Calculated properties

AgKTe in P4/nmm, tetragonal | HSEsol | formation energy: -0.73 eV per atom
Os₅TaLu₂Si₂ in P4/mbm, tetragonal | PBE | formation energy: -0.48 eV per atom
Ga2Cr3O8 in C2/m | HSE06 | calculated energy band gap: 2.05 eV
FeCs₄O₄ in P4₂/n, tetragonal | PBE | calculated energy band gap: 1.07 eV
iron oxychloride in Cm, monoclinic | r2SCAN+U (remark: the magnetic order is undecided) | maximum local magnetic moment: 3.94 Bohr magnetons | magnetisation μ_0M: 0.23 T | min(E_non-FM) − E_FM: -125 meV per magnetic atom
ScCuBaTe₂S in Cmcm, orthorhombic | r2SCAN | formation energy: -1.51 eV per atom
NiRb₂Br₅ in P4/mmm, tetragonal | r2SCAN+rVV10 | maximum local magnetic moment: 0.79 Bohr magnetons | magnetisation μ_0M: 0.00 T | min(E_non-FM) − E_FM: -128 meV per magnetic atom
Ta₂ON₂ in Pnma, orthorhombic | r2SCAN | formation energy: -1.78 eV per atom
CrSbO₃ in Pnma, orthorhombic | r2SCAN+U | cell volume per atom: 11.4 Å³/atom
Li3V5O8 in P1 | r2SCAN+U | cell volume per atom: 9.0 Å³/atom
TaReOsSi in F-43m | r2SCAN | shear modulus G: 123 GPa | Young's modulus: 325 GPa
BiPd in P2₁3, cubic | PBE | net spin moment: 0.00 μ_B/atom